{"compound": "2H-MoTe2", "space_group": "P63/mmc", "system": "interstitial H", "method": "DD-RSH-CAM", "remark": "this method missed its lab check on levels", "zero-phonon line for hole capture in charge state 0 [eV]": 0.72, "relaxation energy for hole capture in charge state 0 [eV]": 0.37, "⟨ħω⟩ (h⁺ capture, initial q = 0) [meV]": 16, "lower-bound Huang-Rhys factor for capture of a hole by the defect with charge 0": 24.0, "classical energy barrier for hole capture by multiphonon emission at charge 0 [eV]": 0.08, "free-to-bound emission peak (radiative hole capture, initial q = 0) [eV]": 0.35}
{"compound": "alpha-quartz germanium dioxide", "space_group": "P3121, No. 152", "system": "Be-on-Ge substitution", "method": "r2SCAN with HSE06 band edges + a polaron self-interaction correction", "ZPL position for electron capture by a center of charge -1 [eV]": 1.81, "lattice relaxation energy for electron capture by the -1 charge state [eV]": 1.03, "mean phonon energy Eph for capture of an electron by the -1 charge state [meV]": 80, "lower-bound estimate of the Huang–Rhys parameter S for electron trapping in charge state -1": 12.9, "classical activation energy for non-radiative electron capture by a centre of charge -1 [eV]": 0.15, "PL band width W(300 K) for electron capture by the -1 state [eV]": 0.71}
{"compound": "Ta3N5", "space_group": "Cmcm", "system": "interstitial Pd", "method": "HSE06", "remark": "a lower state may be missing; a charge may not be stable; this method missed its lab check on levels", "zero-phonon line for hole capture in charge state +1 [eV]": 1.33, "relaxation energy for hole capture in charge state +1 [eV]": 0.83, "⟨ħω⟩ (h⁺ capture, initial q = +1) [meV]": 48, "lower-bound Huang-Rhys factor for capture of a hole by the defect with charge +1": 17.2, "classical energy barrier for hole capture by multiphonon emission at charge +1 [eV]": 0.08}
{"compound": "ordered Sc0.125Al0.875N", "space_group": "Cm, No. 8", "system": "Pb-on-Al substitution, an ordered alloy, on the 2a site with 4 N neighbours at a mean 1.91 Å", "method": "r2SCAN with HSE06 band edges", "remark": "this method missed its lab check on levels", "zero-phonon line for hole capture in charge state 0 [eV]": 3.06, "relaxation energy for hole capture in charge state 0 [eV]": 0.82, "⟨ħω⟩ (h⁺ capture, initial q = 0) [meV]": 64, "lower-bound Huang-Rhys factor for capture of a hole by the defect with charge 0": 13.0, "classical energy barrier for hole capture by multiphonon emission at charge 0 [eV]": 1.52, "emission bandwidth at room temperature for hole capture by a center of charge 0 [eV]": 0.59}
{"compound": "ordered ZnSe0.25S0.75", "space_group": "P-43m, No. 215", "system": "vanadium-on-Zn substitution, an ordered alloy", "method": "r2SCAN with HSE06 band edges", "remark": "this method missed its lab check on levels", "zero-phonon line for hole capture in charge state 0 [eV]": 1.77, "relaxation energy for hole capture in charge state 0 [eV]": 0.47, "⟨ħω⟩ (h⁺ capture, initial q = 0) [meV]": 31, "lower-bound Huang-Rhys factor for capture of a hole by the defect with charge 0": 14.9, "classical energy barrier for hole capture by multiphonon emission at charge 0 [eV]": 0.89, "emission bandwidth at room temperature for hole capture by a center of charge 0 [eV]": 0.39}
{"compound": "InAlP2", "space_group": "P-4m2", "system": "Ta on Al's site", "method": "DD-RSH-CAM", "ZPL position for electron capture by a center of charge +1 [eV]": 1.23, "lattice relaxation energy for electron capture by the +1 charge state [eV]": 0.14, "mean phonon energy Eph for capture of an electron by the +1 charge state [meV]": 36, "lower-bound estimate of the Huang–Rhys parameter S for electron trapping in charge state +1": 3.9, "classical activation energy for non-radiative electron capture by a centre of charge +1 [eV]": 2.14, "vertical emission energy for radiative electron capture by the +1 state [eV]": 1.09}
{"compound": "normal spinel magnesium aluminate", "system": "Ba-on-Al substitution", "method": "DD-RSH-CAM", "remark": "a lower state may be missing; this method missed its lab check on levels", "ZPL position for electron capture by a center of charge 0 [eV]": 6.27, "lattice relaxation energy for electron capture by the 0 charge state [eV]": 1.39, "mean phonon energy Eph for capture of an electron by the 0 charge state [meV]": 69, "lower-bound estimate of the Huang–Rhys parameter S for electron trapping in charge state 0": 20.1, "classical activation energy for non-radiative electron capture by a centre of charge 0 [eV]": 4.28, "vertical emission energy for radiative electron capture by the 0 state [eV]": 4.88}
{"compound": "ordered Ga0.875Al0.125As", "space_group": "F-43m, No. 216", "system": "Re-on-Ga substitution, an ordered alloy, on the 4a site with 4 As neighbours at a mean 2.46 Å", "method": "HSE06", "ZPL position for electron capture by a center of charge +1 [eV]": 1.17, "lattice relaxation energy for electron capture by the +1 charge state [eV]": 0.07, "vertical emission energy for radiative electron capture by the +1 state [eV]": 1.10, "PL band width W(300 K) for electron capture by the +1 state [eV]": 0.14}
{"compound": "GaAl7N8", "space_group": "Cm", "system": "B on Ga's site, an ordered alloy", "method": "DD-RSH-CAM", "ZPL position for electron capture by a center of charge +1 [eV]": 4.71, "lattice relaxation energy for electron capture by the +1 charge state [eV]": 1.33, "mean phonon energy Eph for capture of an electron by the +1 charge state [meV]": 62, "lower-bound estimate of the Huang–Rhys parameter S for electron trapping in charge state +1": 21.4, "classical activation energy for non-radiative electron capture by a centre of charge +1 [eV]": 2.14, "vertical emission energy for radiative electron capture by the +1 state [eV]": 3.38}
{"compound": "Al7BN8", "space_group": "Cm", "system": "Ir on B's site, an ordered alloy", "method": "DD-RSH-CAM", "zero-phonon line for hole capture in charge state -1 [eV]": 3.32, "relaxation energy for hole capture in charge state -1 [eV]": 0.96, "⟨ħω⟩ (h⁺ capture, initial q = -1) [meV]": 69, "lower-bound Huang-Rhys factor for capture of a hole by the defect with charge -1": 14.1, "classical energy barrier for hole capture by multiphonon emission at charge -1 [eV]": 1.44, "free-to-bound emission peak (radiative hole capture, initial q = -1) [eV]": 2.36}
{"compound": "ordered Ga0.5Al0.5Sb", "space_group": "P-4m2, No. 115", "system": "Re-on-Ga substitution, an ordered alloy", "method": "r2SCAN+rVV10 with HSE06 band edges", "ZPL position for electron capture by a center of charge +1 [eV]": 0.86, "lattice relaxation energy for electron capture by the +1 charge state [eV]": 0.06, "PL band width W(300 K) for electron capture by the +1 state [eV]": 0.13}
{"compound": "ordered Ga0.25Al0.75P", "space_group": "P-43m, No. 215", "system": "C interstitial, an ordered alloy", "method": "HSE06", "remark": "a lower state may be missing; this method missed its lab check on levels", "ZPL position for electron capture by a center of charge +1 [eV]": 1.50, "lattice relaxation energy for electron capture by the +1 charge state [eV]": 0.38, "mean phonon energy Eph for capture of an electron by the +1 charge state [meV]": 61, "lower-bound estimate of the Huang–Rhys parameter S for electron trapping in charge state +1": 6.3, "classical activation energy for non-radiative electron capture by a centre of charge +1 [eV]": 0.82, "vertical emission energy for radiative electron capture by the +1 state [eV]": 1.12}
{"compound": "zinc-blende cadmium telluride", "system": "Nb-on-Cd substitution", "method": "r2SCAN+rVV10 with HSE06 band edges", "remark": "a charge may not be stable", "ZPL position for electron capture by a center of charge +2 [eV]": 1.41, "lattice relaxation energy for electron capture by the +2 charge state [eV]": 0.18, "mean phonon energy Eph for capture of an electron by the +2 charge state [meV]": 16, "lower-bound estimate of the Huang–Rhys parameter S for electron trapping in charge state +2": 11.3, "classical activation energy for non-radiative electron capture by a centre of charge +2 [eV]": 2.06, "PL band width W(300 K) for electron capture by the +2 state [eV]": 0.23}
{"compound": "boron nitride (BN)", "space_group": "F-43m, No. 216", "system": "Mn-on-B substitution", "method": "DD-RSH-CAM", "remark": "this method missed its lab check on levels", "ZPL position for electron capture by a center of charge 0 [eV]": 3.52, "lattice relaxation energy for electron capture by the 0 charge state [eV]": 0.59, "mean phonon energy Eph for capture of an electron by the 0 charge state [meV]": 134, "lower-bound estimate of the Huang–Rhys parameter S for electron trapping in charge state 0": 4.4, "classical activation energy for non-radiative electron capture by a centre of charge 0 [eV]": 3.60, "vertical emission energy for radiative electron capture by the 0 state [eV]": 2.93}